DFT results

crystal & system & functional & dipole moment (0.3 Å apart) [D] & dipole moment (0.35 Å apart) [D] & dipole moment (0.4 Å apart) [D] & dipole moment (0.45 Å apart) [D] & dipole moment (0.5 Å apart) [D] & dipole moment (0.6 Å apart) [D] \\
\hline
isolated neutral N–Al diatomic system & lowest electronic state found, positive if the Al end is positive & scalar-relativistic r²SCAN & -0.86 & -0.75 & -0.99 & -1.27 & -1.43 & -1.39 \\